DFT results

Compound; Case; Method; Bader charge of the reacting Ru atom at the transition state [e]; Bader charge of the reacting Ta atom at the transition state [e]; Bader charge of the reacting Cl atom at the transition state [e]
bare Ru(0001) surface; "reaction TaCl5 → TaCl4* + Cl* at a full inhibitor layer of aniline (bound by aniline → C6H6N* + ½ H2; 1.9 per nm²), less one molecule per cell,, A = 1.57 nm² per cell"; r2SCAN+rVV10; 0.12; 1.92; -0.56